First-principles data

Formula & Case & Functional & Remark & Result \\
\hline
Mo–I bond scission in MoI* to give Mo* and I* on O-modified Mo(110) (8.0 O adatoms per nm²) & slab cell with a surface area of 1.12 nm² & harmonic transition-state theory on rev-vdW-DF2 & this method missed its lab check on clean surfaces' barriers; the layer rearranges into a higher form than its reference, and a lower one may exist; the barrier may be too high, as the path starts above the reactants' lowest state & log10 k$_{f}$(200 °C) in s⁻¹ 2.6; log10 k$_{f}$(300 °C) in s⁻¹ 4.3; log10 k$_{f}$(400 °C) in s⁻¹ 5.6; base-10 logarithm of the per-site reverse rate constant in s⁻¹ at 300 °C and unit coverages 7.3 \\
H-transfer step from adsorbed CH$_{2}$CHCHCH to the Ru(0001) surface, CH$_{2}$CHCHCH* → CHCHCHCH* + H* & - & harmonic transition-state theory on optB88-vdW//rev-vdW-DF2 & the same calculation in rev-vdW-DF2 missed its lab check on barriers & log10 k$_{f}$(200 °C) in s⁻¹ 8.9; log10 k$_{f}$(300 °C) in s⁻¹ 9.5; log10 k$_{f}$(400 °C) in s⁻¹ 10.0; base-10 logarithm of the per-site reverse rate constant in s⁻¹ at 300 °C and unit coverages 6.1 \\
formation of cyclo[CCHCHCHCHCH]* and OH* from C$_{6}$H$_{6}$* and O* on the (111) surface of rhodium & - & harmonic transition-state theory on r2SCAN+rVV10//rev-vdW-DF2 & the same calculation in rev-vdW-DF2 missed its lab check on barriers; the slab's lower magnetic state isn't used & log10 of the forward rate constant in s⁻¹ at 200 °C, per site at unit coverages -4.4; log10 of the forward rate constant in s⁻¹ at 300 °C, per site at unit coverages -1.3; log10 of the forward rate constant in s⁻¹ at 400 °C, per site at unit coverages 1.0; base-10 logarithm of the per-site reverse rate constant in s⁻¹ at 300 °C and unit coverages 5.1 \\